Calculated properties

formula, symmetry, system, method, remark, calculated signed energy gap Eg including SOC (negative for overlapping bands) [eV]
SnCaSr, #62, "temperature: 600, doping: 18", r2SCAN, -, 0.54
alpha-cadmium monouranate, -, "temperature: 600, doping: 20", r2SCAN's bands with HSE06's correction to the gap (with spin-orbit coupling), -, 3.36
AlLaH6, #166, "temperature: 600, doping: 21", r2SCAN's bands with HSE06's correction to the gap (with spin-orbit coupling), -, 3.38
copper monochloride (CuCl), #138, "temperature: 600, doping: 21", r2SCAN's bands with HSE06's correction to the gap (with spin-orbit coupling), -, 3.76
AuCsTe, #51, "temperature: 600, doping: 20", r2SCAN's bands with HSE06's correction to the gap (with spin-orbit coupling), -, 1.65
PtI2, C2/m, "temperature: 300, doping: 19", r2SCAN's bands with HSE06's correction to the gap (with spin-orbit coupling), -, 1.39
Hg4Te3Se, P-43m, "temperature: 300, doping: 20", r2SCAN, -, 0.00
Tl3NbS4, I-43m, "temperature: 600, doping: 21", r2SCAN's bands with HSE06's correction to the gap (with spin-orbit coupling), -, 2.71
ZrLi2P2, #164, "temperature: 600, doping: 21", r2SCAN, -, -0.14
TiCu3NaSe4, #215, "temperature: 600, doping: 21", r2SCAN's bands with HSE06's correction to the gap (with spin-orbit coupling), -, 2.37
AgAl2PSe2, I-4m2, "temperature: 300, doping: 19", r2SCAN's bands with HSE06's correction to the gap (with spin-orbit coupling), -, 2.19
Sr2CaMgSn2, P-4m2, "temperature: 600, doping: 20", r2SCAN, -, 0.34
VCs3Se4, #217, -, r2SCAN's bands with HSE06's correction to the gap (with spin-orbit coupling), -, 2.27
CaSiH6, #166, "temperature: 600, doping: 21", r2SCAN's bands with HSE06's correction to the gap (with spin-orbit coupling), -, 2.63
beta-BiKSe2, -, "temperature: 300, doping: 20", r2SCAN's bands with HSE06's correction to the gap (with spin-orbit coupling), -, 1.21
CuHoPF, #129, "temperature: 300, doping: 20", r2SCAN, 4f levels left out, -0.04
PdTl2Cl6, #225, "temperature: 600, doping: 21", r2SCAN's bands with HSE06's correction to the gap (with spin-orbit coupling), -, 1.70
CaLi4As2, #194, "temperature: 600, doping: 20", r2SCAN's bands with HSE06's correction to the gap (with spin-orbit coupling), -, 1.32
CuNdOTe, #129, "temperature: 600, doping: 20", r2SCAN's bands with HSE06's correction to the gap (with spin-orbit coupling), 4f levels left out, 2.03
Al2I3Br3, P31m, "temperature: 300, doping: 19", r2SCAN's bands with HSE06's correction to the gap (with spin-orbit coupling), -, 2.70
NbRbCl6, #216, "temperature: 600, doping: 21", r2SCAN, -, 2.36